Calculated properties

formula	space group	system	method	result
Y₄SnPTe₂	P2/m	neutral P vacancy, supercell of 32 atoms	DFT-HSE06	D(E) averaged from about 0.4 eV below to about 0.4 eV above E_F 0.291 states/eV per atom
MgFeBi₂O₆	R3	-	LDA+U	D(E) averaged from about 0.4 eV below to about 0.4 eV above E_F 0.294 states/eV per atom; spin polarization P close to the Fermi level 81.55 %; maximum spin magnetic moment on a single atom 3.697 Bohr magnetons
Hf₃TiIr₁₂	P4/mmm	neutral Hf vacancy (site 1 of 2), supercell of 32 atoms	DFT-r2SCAN	D(E) averaged from about 0.4 eV below to about 0.4 eV above E_F 0.768 states/eV per atom
HfNi₄Si₂	P4₂/mnm	neutral Ni antisite on the Si site, supercell of 28 atoms	AM05	D(E) averaged from about 0.4 eV below to about 0.4 eV above E_F 0.766 states/eV per atom